r2SCAN+rVV10 gives the reaction Hf(OiPr)4 → Hf(OiPr)3* + OiPr* (Hf(OiPr)4 = tetraisopropoxohafnium) on bare Cu(111) surface (in-plane cell area 1.48 nm²) a q<sub>B</sub>(reacting Cu, TS) from Bader charge analysis of -0.05 e, a q<sub>B</sub>(reacting Hf, TS) from Bader charge analysis of 2.43 e and a q<sub>B</sub>(reacting O, TS) from Bader charge analysis of -1.14 e.